{"compound": "amorphous InGaZnO₄ quenched at 270 K/ps", "system": "Ga atom (bonded to 4 O at 1.78 to 1.92 Å), defect-free, quenched sample 1", "method": "r2SCAN", "remark": "such values missed their lab check; a learned potential made the glass; the sign means little, as η is near 1", "⁷¹Ga quadrupole coupling C_Q (eQV_zz/h) [MHz]": -18.2, "quadrupolar asymmetry parameter η_Q": 0.91}